Calculated properties

Cu [Fm-3m], cleavage through a sheet of Mg on Cu sites in the (111) plane, 4.52 Mg per nm² or 1 per 4 primitive cells of the plane, neutral cell, cut between atomic planes 2.06 Å apart by PBEsol on rescaled r²SCAN geometries (remark: not checked against measurements) => change in rigid work of separation per Mg atom relative to the pure crystal -0.33 eV, peak cohesive stress in unrelaxed cleavage, approximated by the stress at r2SCAN's peak-stress opening 21.5 GPa, peak traction change Δσ$_{max}$/σ$_{max}$,0 relative to the pure crystal (estimated at the r²SCAN peak opening) -9.4 %